First-principles data

1. layered hexagonal GaN doped with 8.33 cat% Sc, held flat, clamped to the wurtzite phase's (0001) plane at -3% biaxial strain, one quasi-random Ga44Sc4N48 cell: LDA (remark: not checked against measurements) energy referenced to the wurtzite film 653.6 meV per formula unit
2. hydroxylated hexagonal La₂O₃(0001) at a coverage of 10.0 OH per nm², reaction O-Hf(NMe2)3* + H2O → O-Hf(NMe2)2(OH)* + HNMe2 (co-reactant's ligand exchange; following O-H* + Hf(NMe2)4 → O-Hf(NMe2)3* + HNMe2; the grafted Hf is bonded to one O and two OH of the surface), 1.20 nm² cell: r²SCAN+rVV10 (remark: not checked against measurements) adsorption energy before reaction (negative if bound) -0.93 eV, reaction energy after desorption of the gaseous product, relative to the separated reactants -0.68 eV, product-complex energy relative to the separated reactants (products adsorbed, not yet desorbed) -0.81 eV, desorption energy of the gas-phase product 0.13 eV
3. gas-phase dissociation MoCl5(NCO)⁺ (rearranged) → MoCl5⁺ + NCO: ωB97M-V//ωB97X-D3(BJ) (remark: not checked against measurements; far from the other functionals) dissociation energy at 0 K 1.99 eV
4. α-cristobalite SiO₂(101) surface with 4.9 single silanol groups per nm², Cl atom (in AlCl3HHfO2; bonded to Hf; one of 2 alike) of the adsorbed product of the step Al-O-H* + HfCl4 → Al-O-HfCl3* + HCl (earlier: AlMe3 monomer binds at O-H and loses Me as CH4, then H2O replaces the grafted group's Me with OH, releasing CH4 (twice)), coverage 0.61 per nm²: r²SCAN ΔSCF on r²SCAN+rVV10 geometries (remark: its lab check passed, but had no case like this; the product may have lower forms) EB(Cl 2p3/2) (adsorbate-free surface E_vac = 0, calibrated to one experimental line) 204.33 eV
5. outward O diffusion at Al₃Ti(110) (Al-terminated), 1.4 O atoms/nm², from its most stable site up to 2.15 Å deep to that on the surface: r²SCAN+rVV10 on rescaled rev-vdW-DF2 geometries (remark: not checked against measurements) overall activation barrier Ea (not ZPE-corrected) 0.34 eV
6. reaction Al(C₂H₅)₃* + ScI₃* → Al(C₂H₅)₃I* + ScI₂* on the Al/Sc-terminated Al₃Sc(111) surface: rev-vdW-DF2 dTS(Sc-I), breaking bond 5.21 Å, forming Al-I bond distance at the TS 3.53 Å, ν_imag of the transition state (magnitude, slab frozen) 24 1/cm, net QTAIM charge on the adsorbate in the transition state -0.73 e, ZPE correction to the forward barrier 0.01 eV
7. Si, germanium on a lattice site adjacent to zinc on a lattice site, charge -1, spin 1/2, about Cs symmetry, nucleus: Ge with 3 Si at 2.38 to 2.39 Å and 1 Zn at 2.55 Å, part of the defect and with the most spin: r²SCAN on HSE06 geometries (remark: sensitive to the k-mesh; the isotropic part lacks core polarization) isotropic hyperfine coupling A_iso of the ⁷³Ge nucleus -46.6 MHz, ⁷³Ge axial hyperfine parameter b (defined by A∥ = a + 2b) -16.2 MHz
8. amorphous In-Zn-O with In:Zn = 1:3, Zn atom (bonded to 4 O; 3.50 Å from the defect) at an O vacancy holding one H (charge +1; as H on metal; the missing O was bonded to 1 In and 3 Zn; nearest metals In at 1.9 Å, Zn at 2.0 Å, Zn at 2.0 Å, Zn at 2.3 Å and Zn at 3.4 Å): HSE06 on r²SCAN geometries (remark: such values missed their lab check; a learned potential made the glass; includes a lasting rearrangement of the glass; the sign means little, as η is near 1) C_Q(⁶⁷Zn) -10.1 MHz
9. hexagonal wurtzite AlN containing scandium on 41.7% of cation sites, arranged as whole columns along [0001], stress-free, Al28Sc20N48 cell, uniform polarization reversal through the layered hexagonal structure: r²SCAN Psp (half the switching charge along c) 101.9 μC/cm²
10. β-LiAl (Fd-3m): r²SCAN (remark: not checked against measurements) EPC constant λ 0.224, λtr 0.253, ω_log 21.4 meV
11. Ti₂N (#136), fluorine at an interstitial site, under 1 bar each of HF and H2, if no compound forms: PBEsol on rescaled r²SCAN geometries (remark: not checked against measurements) base-10 logarithm of the solid solubility of fluorine at 100 °C in atoms per matrix atom -7.8, base-10 logarithm of the solid solubility of fluorine at 400 °C in atoms per matrix atom -6.3, base-10 logarithm of the solid solubility of fluorine at 800 °C in atoms per matrix atom -5.5
12. SiHSiH* → 2 SiH* on Ru(101̄1): RPBE//rev-vdW-DF2 (remark: an adsorbate has partly split) Ea from the adsorbed reactant 0.74 eV